DFT results

Si3N4 (space group P63/m), β-Si3N4-type structure, in compression along [0001], other stresses relaxed / r2SCAN (remark: not checked against measurements; in r2SCAN an instability sets in before the peak) / normalised ideal strength σ$_{id}$/E: 0.505
GaN (space group P63mc), wurtzite structure, in compression along [2-1-10], other stresses relaxed / r2SCAN (remark: not checked against measurements; in r2SCAN an instability sets in before the peak) / normalised ideal strength σ$_{id}$/E: 0.534